{"formula": "bixbyite In2O3", "sg": "Ia-3", "case": "Mg on In's site next to a vacancy of O, charge +2, spin 1/2, on the In site with 6 O at a mean 2.19 Å, about C1 symmetry, nucleus: In with 6 O at 2.17 to 2.19 Å, 3.68 Å from the atom with the most spin", "xc": "r2SCAN on HSE06 geometries", "remark": "the isotropic part lacks core polarization", "A_iso(¹¹⁵In) [MHz]": -54.3, "b(¹¹⁵In) (A∥ = a + 2b) [MHz]": -1.14}
{"formula": "ZnGaInO4", "sg": "P2/m", "case": "Ga-N pair (GaZn–NO), Ga and Zn ordered in rows, charge +1, spin 1/2, on the O site with 2 Ga and 2 Zn at a mean 2.03 Å, about Cs symmetry, nucleus: In with 6 O at 2.14 to 2.22 Å, 3.22 Å from the atom with the most spin", "xc": "PBEsol on HSE06 geometries", "remark": "the isotropic part lacks core polarization", "A_iso(¹¹⁵In) [MHz]": -9.71, "b(¹¹⁵In) (A∥ = a + 2b) [MHz]": -0.09}